- trigonal CaAg<sub>2</sub>Se<sub>2</sub>(11-20) surface [P-3m1, No. 164], 8.6 Å thick film: HSE06 hybrid DFT surface energy 0.50 J/m2
- CsCl-type FeSi(1 1 0) surface, 17.4 Å thick film: HSE06 hybrid DFT work function Φ 4.98 eV
- monoclinic Pb<sub>3</sub>CdSnTe<sub>5</sub>(0 1 0) surface [Cm, No. 8], 4.5 Å thick film: r2SCAN meta-GGA calculated E<sub>gap</sub> 1.41 eV
- orthorhombic Sc<sub>6</sub>Zn<sub>5</sub>Si [Cmmm, No. 65], neutral scandium-on-zinc antisite (ScZn) (site 2 of 3), vs. pure elements, 36 atoms/cell: BEEF-vdW (remark: doubtful: it includes the strain energy of another functional's geometry) E<sub>form</sub> 1.62 eV